{"formula": "silicon", "case": "Zn-Cu pair (Zn_Si–Cu_i), net charge +1, S = 1 spin state, roughly trigonal (C_3v)", "xc": "HSE", "remark": "the ground state is unsure; probably depends on the cell's size", "total copper spin population [electrons]": 0.09, "total silicon spin population [electrons]": 1.72, "total zinc spin population [electrons]": 0.19}
{"formula": "zinc oxide", "case": "Cu-vacancy pair (Cu_Zn–V_Zn), net charge -2, electron spin 1/2, roughly Cs local symmetry", "xc": "DD-PBE0 on HSE06 geometries", "total copper spin population [electrons]": 0.75, "total oxygen spin population [electrons]": 0.24, "total zinc spin population [electrons]": 0.01}
{"formula": "quartz (silica)", "sg": "P3221", "case": "Cu at an interstitial site (Cu_i), defect charge +2, electron spin 1/2, point symmetry ~C1", "xc": "DD-PBE0 on HSE06 geometries", "total copper spin population [electrons]": 0.85, "total oxygen spin population [electrons]": 0.15, "total silicon spin population [electrons]": 0.00}
{"formula": "rutile titanium dioxide", "case": "Ti-site Cu (Cu_Ti), charge -1, spin 1, about D2h symmetry", "xc": "r2SCAN on HSE06 geometries", "total copper spin population [electrons]": 1.01, "total oxygen spin population [electrons]": 0.95, "total titanium spin population [electrons]": 0.04}
{"formula": "disilicon dinitride oxide", "sg": "Cmc21", "case": "Si-site Cu (Cu_Si), q = -1, S = 1, approximate C1 symmetry", "xc": "PBEsol on HSE06 geometries", "total copper spin population [electrons]": 0.83, "total nitrogen spin population [electrons]": 0.89, "total oxygen spin population [electrons]": 0.20, "total silicon spin population [electrons]": 0.07}
{"formula": "monoclinic hafnium oxide", "sg": "P21/c", "case": "Cu at an interstitial site (Cu_i), defect charge 0, electron spin 1/2, point symmetry ~C1", "xc": "r2SCAN on HSE06 geometries", "remark": "this charge is never the stable one", "total copper spin population [electrons]": 0.27, "total hafnium spin population [electrons]": 0.37, "total oxygen spin population [electrons]": 0.36}
{"formula": "HfZrO4", "sg": "Pc", "case": "Cu on Hf's site, polar orthorhombic phase, Hf and Zr in alternate (001) planes, charge +2, spin 3/2, about C1 symmetry", "xc": "PBEsol on HSE06 geometries", "remark": "a lower, rearranged state exists", "total copper spin population [electrons]": 0.02, "total hafnium spin population [electrons]": -0.03, "total oxygen spin population [electrons]": 3.05, "total zirconium spin population [electrons]": -0.04}
{"formula": "beta-gallium oxide", "case": "Ga-site Cu (Cu_Ga), defect charge -1, S = 1/2, Ga position (6 × O, d_avg = 2.00 Å), ~C1 point symmetry", "xc": "PBEsol on HSE06 geometries", "total copper spin population [electrons]": 0.64, "total gallium spin population [electrons]": 0.01, "total oxygen spin population [electrons]": 0.34}
{"formula": "zinc-blende SiGe", "sg": "F-43m", "case": "interstitial Cu, an ordered alloy, charge 0, spin 1/2, about Td symmetry", "xc": "PBEsol on HSE06 geometries", "remark": "probably depends on the cell's size", "total copper spin population [electrons]": 0.11, "total germanium spin population [electrons]": 0.32, "total silicon spin population [electrons]": 0.57}